DFT results

1. Fe5Co2MnPtNi (space group Pm): PBEsol mean distance from Pt to its 13 nearest neighbours 2.663 Å, mean distance from Mn to its 13 nearest neighbours 2.576 Å